DFT results

crystal; space group; system; functional; out-of-plane strain ε_⊥ for the (0001) orientation [%]
trigonal Co₆NiTa₂V₂; P3m1; biaxial ε_∥ = -4.5%, (0001) plane; DFT (r2SCAN); 4.064
Ni3In2Bi; P6/mmm; +2.25% biaxial strain in the (0001) plane; DFT (r2SCAN); -1.600